Formula	Symmetry	Case	Functional	Remark	Result	expt.
CrS2	I-42d	-	PET-OMat-S (machine-learned potential)	doubtful: it relaxed to a cell whose proportions differ from the given one's by over 8%	V/N 24.0 Å³ per atom	-
orthorhombic GeS	Pnma	-	HSE03	-	theoretical bandgap 1.49 eV	band gap = 1.6 eV
CdHgZnTe3	P3m1	-	MACE-MPA-0 (machine-learned potential)	-	B_0 37 GPa	-
face-centered cubic Co(110)	-	16.2 Å thick film	DFT-PBE	-	net spin moment 1.68 μ_B/atom	-
C14 YOs2	-	La(Y), 1 out of 12	MACE-MPA-0 (machine-learned potential)	-	substitution energy E_sub 0.85 eV	-
TaAs	P-6m2	(11-20) surface, 10.1 Å film	DFT-PBE	doubtful	near-Fermi-level density of states (DOS, window half-width ≈ 0.2 eV) 0.340 states/eV per atom	-
Cd5Se3Te2	Imm2	(100) surface, 4.5 Å film	DFT-PBE	-	surface energy per unit area 0.19 J/m²	-
NiZnAl2(100)	P2_1/m	12.4 Å thick film	DFT-PBE	-	work function φ 4.12 eV	-
Al2O3	Pnnm	(010) surface, 14.6 Å film	DFT-PBE	-	mean NN distance 1.725 angstrom; film thickness (nucleus to nucleus) 13.99 angstrom; shortest interatomic contact 1.686 angstrom	-
MgSiO3 ilmenite	-	Au(Mg), 1 out of 14	DFT (r2SCAN)	-	total magnetization of the cell 1 μB; largest single-site spin moment (m_max) 0.455 μB	-
rhombohedral InSe	-	ultrathin sheet, thickness of 3 layers	HSE06@PBE	-	VBM depth below vacuum 5.80 eV	-
Ga4AlP5	Imm2	-	DFT-PBE	-	V/N 20.8 Å³ per atom	-
CuPt-type GaInAs2(11-20)	-	8.3 Å thick film	DFT (LDA)	-	electron affinity (EA) 4.24 eV	-
β-FeB(010)	Pnma	8.8 Å thick film	PET-OMat-S (machine-learned potential)	-	surface energy per unit area 3.02 J/m²	-
Sr2TiMoO6	I4/m	Fe(Ti), 1 out of 4	DFT-PBEsol	-	lattice constant a 5.535 angstrom; c lattice constant 7.874 angstrom; mean distance between the dopant and its 6 nearest neighbours 2.022 angstrom; change in cell volume per atom 0.049 %	-
NiCu2(100)	Immm	3.7 Å thick film	DFT-PBEsol	-	work function φ 4.59 eV	-
In3P2As(11-20)	P3m1	6.2 Å thick film	HSE06@PBE	-	electron affinity (EA) 4.43 eV	-
wurtzite CdO	P63mc	Ag substituting for Cd, under -1% of biaxial strain in the (0001) plane, 12.5% Ag	DFT (r2SCAN)	-	total magnetization of the cell 1.031 μB; largest single-site spin moment (m_max) 0.332 μB	-
alpha-quartz SiO2	P3221	(0001) surface, 7.4 Å film	PBE+D3(BJ)	-	VBM depth below vacuum 8.45 eV	SiO2 (amorphous): ionisation energy = 9.4 eV
CoB(100)	Pnma	10.2 Å thick film	DFT-PBEsol	-	mean NN distance 1.929 angstrom; film thickness (nucleus to nucleus) 9.092 angstrom; shortest interatomic contact 1.806 angstrom	-
Cd2ZnSeTe2(010)	Imm2	6.6 Å thick film	DFT-PBEsol	-	electron affinity (EA) 4.02 eV	-
Hf2SnSiO8	Pmm2	-	DFT-PBE	-	density 3.316 g cm⁻³; mean NN distance 1.804 angstrom; lattice constant a 6.001 angstrom; lattice constant b 6.097 angstrom; c lattice constant 8.646 angstrom; avg. distance from Si to its 4 NNs 1.635 angstrom	-
Sc4AlN5(110)	I4/mmm	4.4 Å thick film	DFT-PBEsol	-	electron affinity (EA) 2.79 eV	-
Mg4TeSe3	P-43m	As(Se), 1 out of 12	DFT (LDA)	-	substitution energy E_sub 2.89 eV	-